AgAu4 (Immm), (001) face, 22.1 Å thick
functional: PBE+D3(BJ)
electron work function: 4.93 eV

Sb6Se2Te7 (C2/m)
functional: r2SCAN+D3(BJ)
heat of formation: -0.15 eV per atom

Hf3C2N (Immm)
functional: PET-OMat-S (machine-learned potential)
S-wave velocity of the polycrystalline material: 3.713 km s⁻¹
θD^el: 529.9 K

SnSi2N4 (P21/m)
functional: PET-OMAD-S (machine-learned potential)
lowest optical-branch frequency at the BZ center (negative for an imaginary mode): 92.51 cm⁻¹

B31 nickel monosilicide, (001) face, 8.3 Å thick
functional: PBEsol
average nearest-neighbor distance ⟨dNN⟩: 2.254 angstrom
slab thickness between the outermost nuclei: 6.768 angstrom
shortest nearest-neighbor distance: 2.214 angstrom

Zn3InAlO6 (R3m), neutral O vacancy (site 4 of 6), 33-atom cell
functional: PBEsol
mean outward relaxation of the nearest neighbours around the defect: -0.004 angstrom
largest host-atom relaxation distance: 0.029 angstrom

SnGeSb2Te5 (Cm), (010) surface, 12.4 Å film
functional: PBE
average nearest-neighbor distance ⟨dNN⟩: 2.840 angstrom
slab thickness between the outermost nuclei: 10.15 angstrom
shortest nearest-neighbor distance: 2.768 angstrom

H6Mg2Os (Fm-3m), Sc_Mg center, 1 of 8 replaced
functional: PBEsol
remark: doubtful
net μ_spin per cell: 0.332 μ_B
max. atomic spin moment ms: 0.088 μ_B

Ni2ZnGe (Fm-3m)
functional: LDA
DOS within ~0.4 eV of EF: 0.516 states/eV per atom

Al5CuW2 (P4/mmm), In_Al center (next to 6 Al, 2 Cu and 4 W), 1 of 20 replaced
functional: PBEsol
ΔE_sub: 1.29 eV

MnAuSb (F-43m), Fe substituting for Mn, 1 in 8
functional: PET-OMat-S (machine-learned potential)
remark: not the ground state
ΔE_sub: 0.99 eV

As3CdHg3Rb (Pmm2)
functional: PBE
calculated band gap Eg: 0.00 eV

Hf2Se3Te3Zr (P3m1), Cl_Te center (site 1 of 3), 8.33% Cl doping
functional: r2SCAN+D3(BJ)
remark: doubtful
DOS within ~0.4 eV of EF: 0.186 states/eV per atom

La3TiAl2O9 (P-3m1)
functional: RPBE
remark: doubtful
DOS within ~0.4 eV of EF: 0.275 states/eV per atom
spin polarization near EF: 65.22 %

HfO6SnZn2 (R3), Cd_Zn center (site 1 of 2), 1 of 8 replaced
functional: PBE
unit-cell parameter a: 5.371 angstrom
average distance from the dopant site to its 3 nearest neighbors: 2.184 angstrom
relative change in volume per atom: 1.120 %

Co2NiSi6 (P-3m1), (11-20) face, 7.5 Å thick
functional: LDA
remark: doubtful: it includes the strain energy of another functional's geometry
surface energy per unit area: 2.01 J/m2